Computed values

crystal  symmetry  case  method  calculated smallest direct gap [eV]
ordered Sn0.5Si0.5C  #156  -2.25% biaxial strain in the (0001) plane  GW (G₀W₀@PBE)  2.914
ordered Zr1.5Hf1.5N4  #44  -  DFT (LDA)  0.776
BaCaYAsO6  #216  -  RPBE  3.559
B12GeC2  Cm  +1.2% uniaxial strain along [001]  GLLB-SC  3.365